{"compound": "Sb(0001) [R-3m]/GeAsSe(001) [Pnna] stack", "method": "r2SCAN+rVV10 with HSE06 band edges", "remark": "this method failed a lab check: a barrier's change between two metals on one substrate", "electron barrier [eV]": 0.47, "hole barrier [eV]": 1.80}
{"compound": "litharge-structured PbO(001)–Pt(111) interface", "method": "r2SCAN+rVV10 with HSE06 band edges", "electron barrier [eV]": 0.94, "observed": "Pt on PbO: Schottky barrier for electrons = 0.95 eV (300 K)"}
{"compound": "TaSi2(10-10) [P6422]/AgInS2(110) [I-42d] stack", "method": "r2SCAN+rVV10 with HSE06 band edges", "remark": "this method failed a lab check: a barrier's change between two metals on one substrate", "electron barrier [eV]": 0.12, "hole barrier [eV]": 1.33}
{"compound": "S_Si substitutional impurity at the Y3Si5(0001)∥Si(111) interface", "system": "areal density 1.3 × 10¹⁴ cm⁻²", "method": "DFT (r2SCAN)", "remark": "a lone dopant may differ; an idealized interface; this method failed its lab check", "electron barrier [eV]": 0.07, "hole barrier [eV]": 0.71}